DFT results

α-cristobalite SiO2(101) with 4.9 single silanols per nm², band of the O-H stretch of hydrogen-bonded OH bonded to Si (one mode per cell) at the reacting site after the step O-HfBr3* + NH3 → O-HfBr2(NH2)* + HBr (earlier: HfBr4 binds at O-H and loses Br as HBr), 1.6 nm² cell | GGA-PBEsol (remark: not checked against measurements; another conformer than in r2SCAN+rVV10; the product may have lower forms) | infrared intensity (per cell, field normal to the surface) 420 km/mol